Calculated properties

Crystal  Case  Theory  Remark  Initial-state O 1s binding-energy shift (relative to its element's mean in the defect-free film) [eV]  Initial-state O 1s binding-energy shift (relative to the same atom without the defect) [eV]
low-density amorphous InGaZnO4 (5.24 g/cm³)  O atom (bonded to 2 In and 2 Zn; 3.13 Å from the defect) at interstitial H (charge -1; as H on metal; nearest metals In at 1.8 Å, In at 2.8 Å, Ga at 3.0 Å, Zn at 3.2 Å and In at 3.3 Å)  r²SCAN  not checked against measurements; a learned potential made the glass; usually not the lowest form at this charge; includes a lasting rearrangement of the glass; without the cell's charged background, about 0.2 eV higher per unit of positive charge; with the core hole its sign may differ  -0.28  -0.13